DFT results

Formula, Space group, Method, Calculated E_gap [eV], measured
Zr3N4, Fd-3m, r2SCANh, 1.6, "Zr3N4 (cubic (c-Zr3N4), I-43d): band gap = 1.6 eV"